Simulation summary

Compound, Space group, Case, Theory, Remark, Displacement d_max of the most displaced host atom [Å]
RbCaVCl6, P312, "Ca_{i}^×, 27-site supercell", r²SCAN, -, 0.272
ScMnRh6, Pmmm, "O_{i}^×, 32-site supercell", r²SCAN, -, 0.130
Zr3B4, Immm, "C_{i}^×, 35-site supercell", r²SCAN, -, 0.312
ordered Rb0.5K0.5IO3, Pm, "H_{i}^×, 30-site supercell", HSE, -, 0.508
GeSiC, Cm, "neutral Si vacancy (next to 2 C), 36-atom cell", r²SCAN, -, 0.387
Sr2V2O7, P-1, "neutral Sr interstitial, 44-atom cell", HSE, -, 0.704
In2Al2NP3, Pmm2, "V_{Al}^×, 32-site supercell", r²SCAN, -, 0.458
Hf3Zr3NiBi2, P31m, "V_{Hf}^×, 27-site supercell", r²SCAN, -, 0.176
Sr2HfTiO6, C2/m, "neutral F interstitial, 30-atom cell", r²SCAN, -, 1.931
AuHf, P4/nmm, "neutral O interstitial, 32-atom cell", r²SCAN, -, 0.080
WMo2VTe8, P-6m2, "neutral Mo interstitial, 36-atom cell", r2SCAN+rVV10, -, 0.376
Fr2Na3Br5, C2/m, "H_{i}^×, 30-site supercell", r²SCAN, -, 0.055
Zr3TiIn3Se8, R-3m, "Ne_{i}^×, 30-site supercell", r²SCAN, -, 0.043
Co2PtNi, P4/mmm, "N_{i}^×, 32-site supercell", r²SCAN, -, 0.126
Cu3P2O8, R3, "V_{O}^× (2-fold site), 26-site supercell", r²SCAN, not the ground state, 0.589
Hf5ZrC3N3, P3m1, "H_{i}^×, 36-site supercell", r²SCAN, -, 0.132